Simulation summary

| formula | space group | theory | result |
|---|---|---|---|
| KBaSb | P6_3/mmc | r2SCAN meta-GGA | hole effective mass (harmonic mean over directions) 0.208 m0 |
| SrZnSi | I4_1md | PET-MAD-S 1.6 (machine-learned potential) | C44 39.04 GPa; Hill-averaged Poisson ratio 0.213; polycrystalline longitudinal elastic wave velocity vl 4.953 km/s; aggregate shear-wave velocity VS 2.991 km/s; elastic-constant Debye temperature TD 343.7 K |
| NbPtGe | P21/m | PET-OMat-S (machine-learned potential) | lowest zone-center optical phonon frequency (negative if imaginary) 84.71 1/cm |
| CuGa3P2Te2 | P-4m2 | r²SCANh | computed smallest direct gap 1.134 eV |